Computed values

formula, space group, theory, volume per atom [A^3/atom]
Mg7Ni2Cu2, No. 12, r²SCAN, 17
InZrTe, No. 139, r²SCAN, 24
La4Al2S, No. 12, r²SCAN, 31
Sr6Lu2Al4O15, No. 5, r²SCAN, 14
K2AgPdF6, No. 225, r²SCAN, 16
Li8GdO6, No. 148, r²SCAN, 10
Er10Mn13C18, No. 217, r²SCAN, 12
SrLaNi2Sb2, No. 164, r²SCAN, 25
Tl4ThTe4, No. 12, r²SCAN+rVV10, 36
Ag8GeTe6, Pmn21, r²SCAN+rVV10, 26
LiGa2SnBr5, No. 36, r²SCAN+rVV10, 28
Sr2UHfP4, P2/m, r²SCAN, 24